crystal & case & method & remark & QTAIM charge of the attacked C center [e] & Bader atomic charge of the other C in the double bond [e] & Bader charge on the Br atom of the molecule [e] & Bader charge of the transferred hydrogen [e] \\
\hline
a-C:H with a hydrogen content of 36 at.% (simulation cell C$_{96}$H$_{54}$) & reaction C=C + HBr → C(Br)-CH of one molecule with one C=C bond, at one 1.34 Å bond picked for a low transition state, with the attacked C bonded to 3 C, and the double bond's other C to 1 H and 2 C at angles of 119° and 126° to the bond, at the transition state & r2SCAN+rVV10 & the glass is a bond-switching model & -0.03 & -0.09 & -0.61 & 0.20 \\